With optB88-vdW, we obtain for the B_{i}× defect in Pd12AgSn3 (P4/mmm) (32-site supercell, all Δμ = 0 relative to the elemental phases) (remark: doubtful: it includes the strain energy of another functional's geometry) a ΔEf of 0.01 eV.